{"formula": "YCu6O8", "sg": "Fm-3m, #225", "case": "nitrogen incorporated on the oxygen sublattice, 1 in 32", "xc": "OFR2", "near-Fermi-level density of states (DOS, window half-width ≈ 0.4 eV) [states/eV per atom]": 0.441}
{"formula": "TiHf4NbC6", "sg": "P3m1, #156", "case": "zirconium incorporated on the hafnium sublattice (site 1 of 4), 1 in 16", "xc": "PBEsol", "near-Fermi-level density of states (DOS, window half-width ≈ 0.4 eV) [states/eV per atom]": 0.210}
{"formula": "Ti4Nb3N7", "sg": "C2/m", "case": "neutral Nb vacancy (site 2 of 2), 42-atom cell", "xc": "PBEsol", "near-Fermi-level density of states (DOS, window half-width ≈ 0.4 eV) [states/eV per atom]": 0.369}
{"formula": "Ti2PdSi2", "sg": "P4/mbm, #127", "case": "neutral palladium monovacancy, 30-atom cell", "xc": "r2SCAN", "near-Fermi-level density of states (DOS, window half-width ≈ 0.4 eV) [states/eV per atom]": 0.599}
{"formula": "Ta2NbV3N6", "sg": "P-6, #174", "case": "neutral vanadium-on-tantalum antisite defect (site 2 of 2), 36-atom cell", "xc": "r2SCAN", "near-Fermi-level density of states (DOS, window half-width ≈ 0.4 eV) [states/eV per atom]": 0.269}
{"formula": "Ru2CoAl3", "sg": "Fmmm, #69", "xc": "SCAN+rVV10", "remark": "doubtful", "near-Fermi-level density of states (DOS, window half-width ≈ 0.4 eV) [states/eV per atom]": 0.549}
{"formula": "Sc3Rh2In4", "sg": "P-6", "case": "Al substituting for In (12-fold site), 1 in 12", "xc": "r2SCAN", "near-Fermi-level density of states (DOS, window half-width ≈ 0.4 eV) [states/eV per atom]": 0.511}
{"formula": "Zr3NbC2N2", "sg": "R-3m, #166", "case": "molybdenum incorporated on the niobium sublattice, 1 in 4", "xc": "HISS", "near-Fermi-level density of states (DOS, window half-width ≈ 0.4 eV) [states/eV per atom]": 0.251}
{"formula": "white tin (Sn)", "xc": "r2SCAN", "near-Fermi-level density of states (DOS, window half-width ≈ 0.4 eV) [states/eV per atom]": 0.471}
{"formula": "La2CuZn4Al3", "sg": "P-4m2, #115", "case": "cadmium incorporated on the aluminum sublattice (4-fold site), 6.67% Cd", "xc": "PBEsol", "near-Fermi-level density of states (DOS, window half-width ≈ 0.4 eV) [states/eV per atom]": 0.473}
{"formula": "YAl6", "sg": "P4/nbm, #125", "xc": "HSE06", "near-Fermi-level density of states (DOS, window half-width ≈ 0.4 eV) [states/eV per atom]": 0.217}
{"formula": "PdAuSn4", "sg": "P4/mmm, #123", "xc": "r2SCAN+D3(BJ)", "near-Fermi-level density of states (DOS, window half-width ≈ 0.4 eV) [states/eV per atom]": 0.394}